With DFT-LDA, we obtain for AgBr4Cu3 [#215] a volume of 22.8 Å³/atom.
With DFT (PBEsol), we obtain for HfIr2Sc [#12] a volume of 16.7 Å³/atom.
With DFT (r2SCAN), we obtain for AgY2 [#123] (lattice fixed to that of MgY2) a phonon-limited basal-plane resistivity at 300 K of 53.25 μΩ cm, a phonon contribution to the c-axis resistivity at 300 K of 150.9 μΩ cm, an electron-phonon coupling constant λ of 0.594 and an electronic mean free path ℓ at 300 K of 2.542 nm.
Calculations on C2CuK [#123] with SevenNet-l3i5 (machine-learned potential) yield an arithmetic mean of the Voigt and Reuss shear moduli of 12.48 GPa, a VRH-averaged elastic modulus E of 33.12 GPa, an elastic constant C11 of 25.13 GPa, an elastic constant C12 of 17.07 GPa, an elastic constant C13 of 5.72 GPa and an elastic constant C33 of 284.2 GPa.
Calculations on Bi2Sb4O8S [P-1] with DFT (r2SCAN) yield a volume of 18.8 Å³/atom.
Calculations on CsF5RbSb [#38] with PET-MAD-S 1.6+D3(BJ) (machine-learned potential) yield a volume of 19.6 Å³/atom.
With hybrid DFT (HSE06), we obtain for HgK2S3SeSi [#8] a calculated energy band gap of 2.00 eV.
With r2SCAN+rVV10, we obtain for PbBr3 [C2/m] an a-axis length of 9.889 Å, a cell parameter along the b axis of 4.800 Å, a unit cell dimension c of 11.79 Å, a crystal density of 5.589 g/cm^3, a mean distance to the closest neighbouring atom of 2.862 Å and a β (conventional cell) of 108.4 deg.
With MACE-MPA-0 (machine-learned potential), we obtain for Pb6S5Se [#164] an E_f of -0.55 eV per atom.
Calculations on S6Sn3Te2Ti [#156] with optB88-vdW yield an E_f of -0.57 eV per atom.
With BLYP+D3, we obtain for PSi [#166] (under biaxial strain of -2% in the (0001) plane) a strain energy Es of 10.26 meV per atom and an average in-plane stress (σxx + σyy)/2 (tensile > 0) of -3.850 GPa.
Calculations on Cl5F3Pd2 [#8] (-3.6% (001) biaxial strain, out-of-plane dimension fixed) with PBE0 (remark: doubtful) yield a calculated energy band gap of 1.96 eV.
Calculations on Ag2CaGeS4 [#23] (under uniaxial strain of +1.5% in the [100] direction, other dimensions fixed) with SevenNet-0 (machine-learned potential) (remark: without LO-TO splitting) yield an ω_max(Γ) of 348 cm⁻¹.
With vdW-DF-C09, we obtain for Ca2La2Ru [#123] a D(E) averaged from about 0.2 eV below to about 0.2 eV above EF of 0.919 states/eV per atom.
Calculations on Sb4SnTl2Zn [#121] with DFT (PBEsol) yield an incompressibility of 41 GPa.
With PET-OMat-S (machine-learned potential), we obtain for Fe5S4 [#87] (remark: without LO-TO splitting) an ω_max(Γ) of 403 cm⁻¹.
Calculations on CaHg2ZnS4 [P3m1] with DFT (PBEsol) yield an incompressibility of 56 GPa.
With hybrid DFT (HSE06), we obtain for Ga2Te3 [R-3m] (on the lattice of In2Te3) a D(E) averaged from about 0.2 eV below to about 0.2 eV above EF of 0.324 states/eV per atom.
With PET-MAD-S 1.6 (machine-learned potential), we obtain for Cu3LiSe4Ti [#215] an arithmetic mean of the Voigt and Reuss shear moduli of 20.30 GPa, a VRH-averaged elastic modulus E of 53.23 GPa, an elastic constant C11 of 81.08 GPa, an elastic constant C12 of 30.03 GPa, an elastic constant C44 of 17.40 GPa and a Poisson's ratio (Hill) of 0.311.
With PET-OMat-S (machine-learned potential), we obtain for NbPd4 [#87] (remark: without LO-TO splitting) an ω_max(Γ) of 191 cm⁻¹.
With PBE0, we obtain for Bi2FLuO4 [#12] a calculated energy band gap of 4.11 eV.
With PET-MAD-S 1.6 (machine-learned potential), we obtain for BGaInP3 [#8] an incompressibility of 92 GPa.
Calculations on MgSe2Ti3Zr3 [#189] with DFT (PBEsol) yield an elastic constant C33 of 170.9 GPa, an elastic constant C44 of 72.23 GPa, a Poisson's ratio (Hill) of 0.299, a longitudinal acoustic velocity (polycrystalline average) of 5.677 km/s, a transverse acoustic velocity vT in polycrystalline form of 3.042 km/s and an elastic Debye temperature θD of 386.7 K.
Calculations on PbWF6 [R-3] with SevenNet-0 (machine-learned potential) yield a volume of 18.8 Å³/atom.
With DFT (PBEsol), we obtain for CMg2OSc6 [#225] an a-axis length of 9.020 Å, a crystal density of 3.135 g/cm^3 and a mean distance to the closest neighbouring atom of 2.435 Å.
With PET-OMAD-S (machine-learned potential), we obtain for Ag5CaMg [#119] an elastic constant C44 of 20.54 GPa, a Poisson's ratio (Hill) of 0.334, a longitudinal acoustic velocity (polycrystalline average) of 3.811 km/s, a transverse acoustic velocity vT in polycrystalline form of 1.902 km/s and an elastic Debye temperature θD of 237.6 K.
With r2SCAN+SOC, we obtain for AuCu2S4Sb [#121] (+1% uniaxial deformation along [001]) a D(E) averaged from about 0.2 eV below to about 0.2 eV above EF of 0.098 states/eV per atom.
Calculations on MgMoRh2 [#123] with PET-OMAD-S (machine-learned potential) (remark: without LO-TO splitting) yield an ω_max(Γ) of 303 cm⁻¹.
Calculations on BaLaCuS3 [Cmcm] with DFT (r2SCAN) yield a directionally averaged hole effective mass (harmonic mean) of 0.857 m_e.
Calculations on NbNi8 [#139] with DFT (r2SCAN) yield a D(E) averaged from about 0.2 eV below to about 0.2 eV above EF of 0.981 states/eV per atom, a spin polarisation of the electronic states near the Fermi level of -61.38 % and a maximum site-projected spin moment of 0.433 μB.
With DFT-LDA, we obtain for Cs4CuKO2Se [#123] (remark: doubtful: it includes the strain energy of another functional's geometry) an E_f of -1.20 eV per atom.
Calculations on AsCTiW [#186] with DFT (PBEsol) yield a D(E) averaged from about 0.2 eV below to about 0.2 eV above EF of 0.439 states/eV per atom, an arithmetic mean of the Voigt and Reuss shear moduli of 124.1 GPa, a VRH-averaged elastic modulus E of 312.4 GPa, an elastic constant C11 of 347.7 GPa, an elastic constant C12 of 110.7 GPa and an elastic constant C13 of 175.6 GPa.